Simulation summary

crystal, symmetry, case, functional, remark, harmonic wavenumber [cm-1]
bare silicon (001) surface with a 2×1 reconstruction, -, "band of the umbrella of CH3 bonded to Si (one mode per cell) at the reacting site after the step SiH3CH3(g) → SiH2CH3* + H* (at the two atoms of one dimer (bare Si and bare Si)), cell area 2.4 nm²", rev-vdW-DF2, the product may have lower forms, 1235
alpha-quartz SiO2, P3221, "C on Si's site next to a vacancy of O, charge +2, C1 symmetry, local vibrational mode: the highest of 2 found about its light atoms, mainly a stretch of O-C", RPBE at r2SCAN's lattice, "its lab check passed, but had no case like this; further local modes may be missing", 1485